Computed values

compound & case & functional & remark & O 1s binding energy shift in the initial-state approximation, relative to the O mean in the pristine film [eV] & O 1s BE shift (initial state only, same atom, defective minus pristine) [eV] \\
\hline
amorphous GaZnO_x (Ga/Zn = 2/1) & O atom (bonded to 2 Ga and 2 Zn; 2.65 Å from the defect) at interstitial H (charge -1; as H on metal; nearest metals Ga at 1.6 Å, Zn at 1.9 Å, Ga at 3.0 Å, Ga at 3.3 Å and Ga at 3.6 Å) & r²SCAN & not checked against measurements; a learned potential made the glass; usually not the lowest form at this charge; includes a lasting rearrangement of the glass; without the cell's charged background, about 0.2 eV higher per unit of positive charge; with the core hole its sign may differ & -0.02 & 0.13 \\
amorphous InZnO_x (In/Zn = 2/1) & O atom (bonded to 4 In; 2.04 Å from the defect) at an O vacancy (charge +2; the missing O was bonded to 3 In; nearest metals In at 1.9 Å, In at 2.2 Å, In at 2.5 Å, In at 3.0 Å and In at 3.2 Å) & r²SCAN & not checked against measurements; a learned potential made the glass; without the cell's charged background, about 0.2 eV higher per unit of positive charge; with the core hole its sign may differ & 0.16 & -0.25 \\